Computed values

[HSE03] HfPdSi (Pnma): computed Eg = 0.0 eV
[MACE-MPA-0 (machine-learned potential)] MnTaNb (P3m1, No. 156), constrained to the TiTaNb lattice: bulk modulus B = 49 GPa